{"formula": "YScAlN₃", "sg": "No. 47", "xc": "PBE", "remark": "doubtful: the cell and its end members may not have kept one structure", "ΔH_mix relative to YSc₂N₃ (Pmmm) and YAl₂N₃ (Pmmm) [meV per atom]": 17.99}